Calculated properties

- N-Nb2O5 (C2/m), -2% biaxial strain in the (001) plane: PBEsol mean electron mass 0.70 electron masses [experimental value: Nb2O5 (α): electron mass 4 m_e (oxygen-deficient, n-type, Seebeck effect)]